* Al6 Sc5 Y1 [Immm, orthorhombic]: r2SCAN absorption of a small sphere in water (400 to 700 nm) 14 μm²/μm³, absorption of a small sphere in water (700 to 1350 nm) 3.0 μm²/μm³
* ScMoB4 [Immm]: r2SCAN absorption of a small sphere in water (400 to 700 nm) 16 μm²/μm³, absorption of a small sphere in water (700 to 1350 nm) 7.2 μm²/μm³
* Sn5 Te6 [R-3m, rhombohedral]: r²SCAN+rVV10 absorption of a small sphere in water (400 to 700 nm) 9.4 μm²/μm³, absorption of a small sphere in water (700 to 1350 nm) 3.4 μm²/μm³
* Ca2Ag5Al5 [Amm2]: r2SCAN absorption of a small sphere in water (400 to 700 nm) 14 μm²/μm³, absorption of a small sphere in water (700 to 1350 nm) 5.0 μm²/μm³